We ran HSE on the (101) face of ThCr2Si2-type Rh2SrAs2 (7.6-Å-thick slab) and found that its average DOS within approximately ±0.2 eV of the Fermi level is 0.211 states/eV per atom. We ran GGA-PBEsol on a lead dopant on an aluminum site in AlPdFeHf (space group I-4m2) (sublattice concentration 1/8) and found that its unit-cell parameter a is 4.388 Å, its lattice parameter c is 6.248 Å, its ⟨d⟩ from the doped site to its 8 NNs is 2.774 Å and its ΔV/V (per-atom volumes) is 2.018 %. We ran LDA on the (010) face of Y6CSe5 (space group C2/m) (5.9-Å-thick slab) (remark: doubtful: it includes the strain energy of another functional's geometry) and found that its E_surf is 1.06 J m-2. When Ti2NiAl3 (space group P63/mmc) is calculated with LDA, the calculated band gap Eg is 0.00 eV. We ran HISS on a slab model of the (010) surface of NiCo2AgF8 (thickness: approx. 10 Å, indexing: ordered cell) (remark: not the ground state) and found that its largest local spin magnetic moment μ_spin is 3.358 μ_B. We ran rVV10 on a sheet of YZnPS (space group R-3m) (2 layers) and found that its cleavage energy Ecl is 0.34 J m-2. We ran PBEsol+DMFT on Ba substituting for Mg in MgVI4 (space group R-3m) (1 in 4) and found that its largest paramagnetic-state d-shell local moment at long times is 3.026 μ_B and its max. instantaneous d moment is 3.111 μ_B. When V6Mo2Mn (space group C2/m) is calculated with MACE-MPA-0 (machine-learned potential), the lowest optical-branch frequency at the BZ center (negative for an imaginary mode) is 145.3 cm⁻¹. When ZrTiGe2O8 (space group Cmm2) is calculated with HISS, the calculated band gap Eg is 4.47 eV. When a sulfur dopant on a phosphorus site (site 1 of 5) in Al3B5P5As3 (space group P3m1) (sublattice concentration 1/15) is calculated with OFR2 (remark: doubtful: it includes the strain energy of another functional's geometry), the substitutional energy is 1.09 eV. We ran r²SCAN on the (010) face of TaCuRb2Se4 (space group Fddd) (6.9-Å-thick slab) and found that its E_surf is 0.22 J m-2. When the (110) surface of MgHN (space group Ama2) (8.8 Å film) is calculated with rev-vdW-DF2, the electron affinity (EA) is 2.67 eV.